{"formula": "hexagonal ordered MnSe0.5S0.5", "sg": "P-6m2, hexagonal", "xc": "r2SCAN", "net magnetic moment [μB/atom]": 0.00}
{"formula": "Pt4Cu3In", "sg": "Im-3m", "xc": "r2SCAN", "volume [Å³/atom]": 14.4}
{"formula": "hexagonal barium silver antimonide (BaAgSb)", "sg": "P63/mmc, hexagonal", "xc": "r²SCAN+rVV10", "mean electron effective mass [m_e]": 0.30}
{"formula": "monoclinic KMgGeP2", "sg": "C2/m, monoclinic", "xc": "r²SCAN+rVV10", "density [g/cm³]": 2.79, "cohesive energy [eV/atom]": 3.29}
{"formula": "monoclinic KNa2B3O6", "sg": "C2/c, monoclinic", "xc": "r2SCAN", "volume [Å³/atom]": 11.9}
{"formula": "orthorhombic Sr2Mg2In intermetallic", "sg": "Immm, orthorhombic", "case": "wavelength: 350, thickness: 10", "xc": "PBEsol, from the optical spectrum", "plasma energy of the free electrons [eV]": 3.58}
{"formula": "trigonal CdZrTeO6", "sg": "P312, trigonal", "case": "temperature: 300", "xc": "Boltzmann equation in PET-OMAD (on a structure that the potential relaxed and DFT didn't)", "free path beyond which half of the heat is carried at 300 K by the Boltzmann equation in a learned potential [nm]": 14.8}
{"formula": "trigonal Zr3Rh2IrBi3 intermetallic", "sg": "P3m1, trigonal", "xc": "r²SCAN+rVV10, averaged at 300 K", "mean hole mass [mₑ]": 0.55}